Computed values

Within DFT-PBEsol, C2 Zr3 (P3̄m1) (-0.75% biaxial strain in the (11-20) plane) is found to have a density of states within about 0.2 eV of the Fermi energy of 0.475 states/eV per atom, an energy difference ΔE with respect to the unstrained lattice of 1.647 meV atom⁻¹ and a half-trace of the in-plane stress tensor (compression negative) of -2.371 GPa.
C1 Ge1 Si2 (Pmm2) (-1.5% uniaxial strain along [010]) was studied in DFT-PBEsol (remark: doubtful: the k-mesh, or the interpolation on it, may be too coarse), where its density of states within about 0.2 eV of the Fermi energy equals 0.150 states/eV per atom, its Fermi velocity averaged over the Fermi surface equals 4.636 10⁵ m/s, its unscreened plasma energy averaged over polarisation directions equals 2.610 eV, its direction-averaged ρλ equals 39.01 10⁻¹⁶ Ω m², its energy difference ΔE with respect to the unstrained lattice equals 1.631 meV atom⁻¹ and its uniaxial tensile stress (negative in compression) equals -1.958 GPa.
Within MS2, V1 W7 (P4/mmm) is found to have a density of states within about 0.2 eV of the Fermi energy of 0.383 states/eV per atom.
Within DFT-HSE06, Ru2Ni2GeSi (P4mm) is found to have a density of states within about 0.2 eV of the Fermi energy of 0.174 states/eV per atom, an electron spin polarization in an energy window around E_F of -50.91 % and a maximum spin magnetic moment on a single atom of 1.327 Bohr magnetons.
A15 Ta₃Sn was studied in WC, where its density of states within about 0.2 eV of the Fermi energy equals 1.224 states/eV per atom.
Al3 Ni1 Pt2 (R3m) (-0.5% biaxial strain in the (11-20) plane) was studied in DFT-PBEsol, where its density of states within about 0.2 eV of the Fermi energy equals 0.477 states/eV per atom, its energy difference ΔE with respect to the unstrained lattice equals 0.287 meV atom⁻¹ and its half-trace of the in-plane stress tensor (compression negative) equals -0.546 GPa.
TiW3 (Cmcm) was studied in DFT-PBEsol, where its density of states within about 0.2 eV of the Fermi energy equals 0.810 states/eV per atom.
Ga4 Sc1 Ta2 (I4/mmm) was studied in DFT (LDA), where its density of states within about 0.2 eV of the Fermi energy equals 0.400 states/eV per atom.
Within DFT-r2SCAN, S2 Se2 Sn1 Ti1 (Pm) (at 6 GPa) is found to have a density of states within about 0.2 eV of the Fermi energy of 0.189 states/eV per atom.
Au1 Ta1 Zn4 (P6/mmm) was studied in DFT-HSE06, where its density of states within about 0.2 eV of the Fermi energy equals 0.278 states/eV per atom.
Within v2-sregTM, Al1 Ni1 Rh2 (P4/mmm) is found to have a density of states within about 0.2 eV of the Fermi energy of 0.940 states/eV per atom and a Fermi velocity averaged over the Fermi surface of 2.750 10⁵ m/s.
Within DFT-r2SCAN, BaGaSi (Pmmm) is found to have a density of states within about 0.2 eV of the Fermi energy of 0.408 states/eV per atom, an unscreened plasma energy averaged over polarisation directions of 3.151 eV and a direction-averaged ρλ of 25.74 10⁻¹⁶ Ω m².
Se2 Ta3 (I4/mmm) was studied in r2SCAN+rVV10, where its density of states within about 0.2 eV of the Fermi energy equals 0.406 states/eV per atom.
Cr1 Mg1 Ti2 (P4/mmm) was studied in DFT-r2SCAN, where its density of states within about 0.2 eV of the Fermi energy equals 0.953 states/eV per atom and its Fermi velocity averaged over the Fermi surface equals 1.887 10⁵ m/s.
Within DFT-PBEsol, Ag3 Pt1 (Pm3̄m) (+3% uniaxial strain along [111], other dimensions held) is found to have a density of states within about 0.2 eV of the Fermi energy of 0.317 states/eV per atom, a Fermi velocity averaged over the Fermi surface of 8.710 10⁵ m/s, an energy difference ΔE with respect to the unstrained lattice of 9.483 meV atom⁻¹ and a uniaxial tensile stress (negative in compression) of 6.222 GPa.
Within DFT-r2SCAN, yttrium dialuminide (YAl₂) (P6/mmm) is found to have a density of states within about 0.2 eV of the Fermi energy of 0.388 states/eV per atom and a Fermi velocity averaged over the Fermi surface of 6.321 10⁵ m/s.
Within HISS, Ge2 Si2 V1 W1 (C2/m) (on the lattice of TaWGe2Si2) is found to have a density of states within about 0.2 eV of the Fermi energy of 0.277 states/eV per atom.
Within r2SCAN+rVV10, RuGe2 (C2/m) (-1% uniaxial strain along [100]) is found to have a density of states within about 0.2 eV of the Fermi energy of 0.199 states/eV per atom, an energy difference ΔE with respect to the unstrained lattice of 1.533 meV atom⁻¹ and a uniaxial tensile stress (negative in compression) of -3.152 GPa.
Within DFT-PBEsol, Cu2 Sn1 Te3 (Imm2) (-0.8% biaxial strain in the (001) plane) is found to have a density of states within about 0.2 eV of the Fermi energy of 0.158 states/eV per atom, an energy difference ΔE with respect to the unstrained lattice of 0.686 meV atom⁻¹ and a half-trace of the in-plane stress tensor (compression negative) of -0.494 GPa.
Within DFT-HSE06, As1 Au1 Te4 (C2/m) (at 1.5 GPa) is found to have a density of states within about 0.2 eV of the Fermi energy of 0.453 states/eV per atom.
Ir5 W3 (Amm2) (on the lattice of V3Ir5) was studied in DFT (LDA), where its density of states within about 0.2 eV of the Fermi energy equals 0.536 states/eV per atom.
diindium selenide (In₂Se) (P3̄m1) (-1.5% biaxial strain in the (11-20) plane, other dimensions held) was studied in TM, where its density of states within about 0.2 eV of the Fermi energy equals 0.329 states/eV per atom and its Fermi velocity averaged over the Fermi surface equals 9.638 10⁵ m/s.
germanium(IV) selenide (GeSe₂) (C222) was studied in optB88-vdW, where its density of states within about 0.2 eV of the Fermi energy equals 0.211 states/eV per atom and its Fermi velocity averaged over the Fermi surface equals 2.236 10⁵ m/s.
Li3 Ru1 (P6₃/mmc) was studied in SOGGA, where its density of states within about 0.2 eV of the Fermi energy equals 0.899 states/eV per atom, its electron spin polarization in an energy window around E_F equals -37.33 % and its maximum spin magnetic moment on a single atom equals 0.650 Bohr magnetons.
Ca3 Cu2 Mg1 (P4/mmm) (+0.5% biaxial strain in the (100) plane) was studied in DFT-HSE06, where its density of states within about 0.2 eV of the Fermi energy equals 0.675 states/eV per atom.
Within DFT-PBEsol, PtTiCuAl3 (Pmm2) is found to have a density of states within about 0.2 eV of the Fermi energy of 0.504 states/eV per atom, a VRH shear modulus G of 50.83 GPa, a VRH Young's modulus of 133.9 GPa, an unscreened plasma energy averaged over polarisation directions of 3.512 eV, a direction-averaged ρλ of 16.97 10⁻¹⁶ Ω m² and a ν_VRH of 0.317.
C1 Mo3 N3 Ti1 (P3m1) was studied in DFT-HSE06 (remark: doubtful: the average over energy may be far from the value at the Fermi level itself, and can even change the other way), where its density of states within about 0.2 eV of the Fermi energy equals 0.321 states/eV per atom.
Within DFT-HSE06, HfZrTiN3 (P3m1) is found to have a density of states within about 0.2 eV of the Fermi energy of 0.295 states/eV per atom.
Within r2SCAN+SOC, Os1 Si1 Zr1 (P6̄2m) is found to have a density of states within about 0.2 eV of the Fermi energy of 0.450 states/eV per atom.
Within HISS, Ge1 Mo2 Sn1 (R3̄m) is found to have a density of states within about 0.2 eV of the Fermi energy of 0.614 states/eV per atom.
Ta4CN3 (Pm) was studied in DFT-r2SCAN, where its density of states within about 0.2 eV of the Fermi energy equals 0.411 states/eV per atom.
Within DFT-HSE06, As1 Ba1 Bi1 (P2₁/m) (remark: doubtful) is found to have a density of states within about 0.2 eV of the Fermi energy of 0.284 states/eV per atom.